First-principles data

formula & space group & system & theory & remark & result \\
\hline
La$_{2}$CdSnO$_{6}$ & P2$_{1}$/c, no. 14 & sheared by +2.4% between the [100] and [010] axes & DFT (PBEsol) & - & nearest-neighbor distance averaged over all atoms 2.146 angstrom; shortest Cd nearest-neighbour distance 2.180 angstrom; longest Cd–neighbour distance in the first coordination sphere 2.406 angstrom \\
TaNb$_{2}$N$_{3}$ & P$\bar{6}$m2, no. 187 & - & DFT (PBE) & doubtful: it includes the strain energy of another functional's geometry & ΔE$_{f}$ -1.15 eV/atom \\
Zn$_{2}$PCl & P3m1, no. 156 & -3.6% isotropic strain within the (0001) plane & PBE+D3(BJ) & - & cell length a 3.818 angstrom; lattice constant c 6.639 angstrom; volumetric mass density 3.907 g/cm3; nearest-neighbor distance averaged over all atoms 2.303 angstrom; shortest Cl nearest-neighbour distance 2.508 angstrom; longest Cl–neighbour distance in the first coordination sphere 2.508 angstrom \\
NaLaTi2O6 & Amm2 & -1.2% biaxial strain in the (010) plane & DFT (PBEsol) & doubtful & electron effective mass m* 0.59 mₑ \\
La$_{2}$YAl$_{3}$O$_{9}$ & Cmmm, no. 65 & +1.2% isotropic strain within the (001) plane & HSE06@PBE & - & computed smallest direct gap 5.100 eV \\
WMo$_{3}$Ni$_{2}$Pt$_{2}$ & Pmm2, no. 25 & at the lattice parameters of WMo$_{3}$Ir$_{2}$Pt$_{2}$ & DFT (PBEsol) & - & nearest-neighbor distance averaged over all atoms 2.720 angstrom; average distance from the Ni site to its 12 nearest neighbors 2.745 angstrom \\
Pb2NbTiO6 & P4/mmm & - & DFT (PBE) & - & volume 13.1 Å³/atom \\
SnGeTe$_{2}$ & P4/mmm, no. 123 & +3% isotropic strain within the (001) plane & PET-OMat-S (machine-learned potential) & - & strain-induced change in total energy 18.16 meV per atom; mean in-plane normal stress in the tension-positive convention 2.997 GPa \\
ScGaN$_{2}$ & R3m, no. 160 & at the lattice parameters of ScInN$_{2}$ & DFT (PBE) & - & minimum optical phonon frequency ω$_{min}$ at the Γ point (imaginary modes negative) 134.8 cm-1; average electronic part of the relative permittivity 7.484; orientationally averaged refractive index in the long-wavelength limit 2.736 \\
WAl$_{5}$ & P6$_{3}$22, no. 182 & - & EAM (force field) & - & elastic tensor component C$_{44}$ 16.93 GPa \\
Ba$_{3}$GeO$_{4}$ & Pm$\bar{3}$m, no. 221 & - & DFT (r2SCAN) & - & computed VBM–CBM gap 1.62 eV \\
AgNbO$_{3}$ & Fd$\bar{3}$m, no. 227 & - & PW91 & doubtful & hole effective mass m$_{h}$* harmonically averaged over directions 1.030 mₑ \\
Bi$_{3}$AsSe$_{3}$Te$_{3}$ & R3m, no. 160 & - & DFT (LDA) & doubtful: the gap is so narrow that the bands may be crossed or inverted & computed smallest direct gap 0.102 eV \\
CaHfNi$_{4}$Si$_{4}$ & C2/m, no. 12 & -2% axial strain in the [100] direction & PET-OMat-S (machine-learned potential) & - & strain-induced change in total energy 2.959 meV per atom; uniaxial tensile stress (negative in compression) -3.257 GPa \\
CdZnGa$_{4}$O$_{8}$ & F$\bar{4}$3m, no. 216 & +2% axial strain in the [001] direction & PET-OMAD-S (machine-learned potential) & - & volume 11.0 Å³/atom \\
SrPbZrTiO6 & P4mm & - & MACE-MPA-0 (machine-learned potential) & without LO-TO splitting & highest Γ-point phonon frequency 813 cm-1 \\